Calculated properties

Within MS-B86bl, the (110) facet of V3Cr5 [P4/mmm, #123] (10.1 Å thick) is found to have a density of states within about 0.2 eV of the Fermi level of 0.895 states/eV per atom.
A (110) film of LuCd (about 13 Å thick, with In for the outermost Cd) was studied in PBEsol, where its density of states within about 0.2 eV of the Fermi level equals 0.932 states/eV per atom.
Within optPBE-vdW, the (100) facet of Ti5AlPb2 [I4/mcm, #140] (10.6 Å thick) is found to have a density of states within about 0.2 eV of the Fermi level of 1.376 states/eV per atom.
Within HSE12s, the (110) facet of HfRu2Ge [Fm-3m, #225] (6.6 Å thick) (remark: doubtful) is found to have a density of states within about 0.2 eV of the Fermi level of 0.493 states/eV per atom.
Within r2SCAN, Co2CuSn4 [R-3m, #166] is found to have a density of states within about 0.2 eV of the Fermi level of 0.514 states/eV per atom.
Within TM, the (001) facet of TaRh [P2/m, #10] (11.3 Å thick) is found to have a density of states within about 0.2 eV of the Fermi level of 0.718 states/eV per atom.
Ba5CaMg4 [P4/mmm] was studied in PBEsol, where its density of states within about 0.2 eV of the Fermi level equals 1.057 states/eV per atom, its shear modulus (Hill average) equals 11.00 GPa, its Young's modulus (Hill average) equals 26.94 GPa, its elastic constant C11 equals 25.20 GPa, its elastic constant C12 equals 11.59 GPa and its elastic constant C13 equals 12.78 GPa.
Within r2SCAN+rVV10, the (001) facet of FePt2Ni6 [C2/m, #12] (14.4 Å thick) is found to have a density of states within about 0.2 eV of the Fermi level of 0.895 states/eV per atom, a spin polarisation near the Fermi level of -68.37 % and a largest spin moment on one atom of 3.201 μB.
V3WAl2C2 [P3m1, #156] was studied in PBEsol, where its density of states within about 0.2 eV of the Fermi level equals 0.535 states/eV per atom, its shear modulus (Hill average) equals 139.3 GPa, its Young's modulus (Hill average) equals 336.7 GPa, its elastic constant C11 equals 365.6 GPa, its elastic constant C12 equals 77.93 GPa and its elastic constant C13 equals 127.5 GPa.
MgZr2As2 [P4/mbm] was studied in PBEsol, where its density of states within about 0.2 eV of the Fermi level equals 0.543 states/eV per atom, its shear modulus (Hill average) equals 52.28 GPa, its Young's modulus (Hill average) equals 135.5 GPa, its elastic constant C11 equals 137.1 GPa, its elastic constant C12 equals 104.3 GPa and its elastic constant C13 equals 74.25 GPa.
The (100) facet of Sc3PdO [I4/mcm, #140] (12.1 Å thick) was studied in HSE06, where its density of states within about 0.2 eV of the Fermi level equals 0.533 states/eV per atom.
Within HSE06, the (101) surface of Y2SiS [I41/amd] (10.1 Å film) is found to have a density of states within about 0.2 eV of the Fermi level of 0.160 states/eV per atom.
Within HSE06, the (010) facet of Sr2Ni2Sn2N [C2/m, #12] (6.2 Å thick) is found to have a density of states within about 0.2 eV of the Fermi level of 0.303 states/eV per atom.
The (010) facet of CaMg5Pt6 [Cmmm, #65] (12.7 Å thick) was studied in PBEsol (remark: doubtful), where its density of states within about 0.2 eV of the Fermi level equals 0.321 states/eV per atom.
FeRh5Ga4 [P4/mmm, #123] was studied in r2SCAN+rVV10, where its density of states within about 0.2 eV of the Fermi level equals 0.373 states/eV per atom, its spin polarisation near the Fermi level equals -24.33 % and its largest spin moment on one atom equals 3.421 μB.
Within HISS, the (100) surface of Hf3Al2 [P42/mnm] (3.7 Å film) is found to have a density of states within about 0.2 eV of the Fermi level of 0.681 states/eV per atom.
Within vdW-DF2, the (100) facet of SrLa7 [Immm, #71] (9.2 Å thick) is found to have a density of states within about 0.2 eV of the Fermi level of 1.807 states/eV per atom.
TaW2S4Se2 [Cm, #8] was studied in r2SCAN, where its density of states within about 0.2 eV of the Fermi level equals 0.315 states/eV per atom.
The (311) surface of PtGe2 [Fm-3m] (9.0 Å film) was studied in HSE06, where its density of states within about 0.2 eV of the Fermi level equals 0.323 states/eV per atom.
The (110) facet of Ir2InGa [P4/mmm, #123] (12.6 Å thick) was studied in HSE12s+SOC, where its density of states within about 0.2 eV of the Fermi level equals 0.424 states/eV per atom.
A (0001) film of Ir (about 13 Å thick) was studied in TASK, where its density of states within about 0.2 eV of the Fermi level equals 1.084 states/eV per atom.
Within HSE12s, the (101) facet of ZrNbN [P4/nmm, #129] (9.1 Å thick) is found to have a density of states within about 0.2 eV of the Fermi level of 0.602 states/eV per atom.
Within r2SCAN, the (101) surface of Hf3Ge2 [P4/mbm] (4.9 Å film) is found to have a density of states within about 0.2 eV of the Fermi level of 0.749 states/eV per atom.
The (110) facet of AgCu [P4/mmm, #123] (8.2 Å thick) was studied in mBEEF (remark: doubtful), where its density of states within about 0.2 eV of the Fermi level equals 0.321 states/eV per atom.